| Formula | Case | Method | Remark | Result |
|---|---|---|---|---|
| (0001) face of beta-Si3N4 bearing 6.0 chlorine atoms and 6.0 NH groups per square nanometer | etch step (*N)2(*NH)SiCl + HCl(g) + H2O(g) → (*N)(*NH)SiCl2 + *NH + H2O(g) (HCl breaking the Si-N back bond (to *N), with H2O as the proton's relay), 1.50 nm² surface cell | HSE06-D3(BJ)//r2SCAN+rVV10 | not checked against measurements | coadsorption energy E_coads of both reactant molecules (negative = bound) -0.59 eV; ΔE on going from isolated reactants to isolated products at the preferred site among those tested 1.02 eV |
| Cl-terminated α-cristobalite SiO2(101) (4.9 Cl nm⁻²) | etch step (*O)3SiCl + HF(g) + H2O(g) → (*O)2SiClF + *OH + H2O(g) (HF breaking the Si-O back bond, with H2O as the proton's relay), 1.63 nm² surface cell | r2SCAN+rVV10 | not checked against measurements | coadsorption energy E_coads of both reactant molecules (negative = bound) -0.88 eV; reaction energy from separated reactants to separated products 0.48 eV; ΔE on going from isolated reactants to isolated products at the preferred site among those tested -0.40 eV |
| a-Si2N2O slab carrying 1.7 NH2, 3.4 OH and 3.4 NH per nm² of surface | etch step (*N)(*O)2Si(NH2) + HF(g) + HF(g) → (*N)(*O)SiF(NH2) + *OH + HF(g) (HF breaking the Si-O back bond, with a second HF as the proton's relay), central Si with r(Si–O) = 1.63, 1.64 Å and r(Si–N) = 1.71, 1.72 Å before reaction, scissile bond 1.63 Å, A_cell = 1.18 nm² | HSE06-D3(BJ)//r2SCAN+rVV10 | not checked against measurements; one patch of a glass that a learned potential made; one site of one small amorphous model; the surface is metastable, as it has a lower form | coadsorption energy E_coads of both reactant molecules (negative = bound) -1.64 eV; ΔE on going from isolated reactants to isolated products at the preferred site among those tested -0.61 eV |